{"compound": "hexagonal calcium zinc silicide (CaZnSi)", "space_group": "#187", "method": "DFT (r2SCAN)", "shear modulus [GPa]": 42, "tensile modulus [GPa]": 102}
{"compound": "orthorhombic zirconium copper germanide (ZrCuGe)", "space_group": "#62", "system": "(210) facet", "method": "DFT (r2SCAN)", "remark": "on (210), next to Cu and Zr", "DFT-r2SCAN reaction barrier for H2 dissociation from the adsorbed molecular precursor [eV]": 0.40, "dissociative adsorption barrier of gas-phase H2 (r2SCAN) [eV]": 0.037, "dissociative chemisorption energy of H2 with fragments on neighbouring sites at the r²SCAN level [eV]": -0.87, "r2SCAN transition-state energy for H2 dissociation [eV]": 0.04}
{"compound": "orthorhombic molybdenum technetium boride (MoTc2B)", "space_group": "#63", "method": "DFT (r2SCAN)", "bulk modulus B0 [GPa]": 325}
{"compound": "MgGaGeN3", "space_group": "Cc", "system": "(310) surface", "method": "DFT (r2SCAN)", "surface energy [J m⁻²]": 2.1}
{"compound": "orthorhombic Ag3AsSe4", "space_group": "#31", "system": "neutral vacant Ag site (Va_Ag)", "method": "r²SCAN+rVV10", "change in total supercell magnetisation on introducing a vacancy [Bohr magnetons]": 0.00}
{"compound": "beta-Ag2Te", "space_group": "P21/c", "system": "(110) surface", "method": "RPBE", "surface energy [J m⁻²]": 0.0}
{"compound": "trigonal SrSiTeO6", "space_group": "#149", "method": "DFT (r2SCAN)", "shear modulus [GPa]": 64, "tensile modulus [GPa]": 163}
{"compound": "tetragonal Al2GeTe(102) slab", "space_group": "#122", "method": "r²SCAN+rVV10", "surface energy [J m⁻²]": 0.8}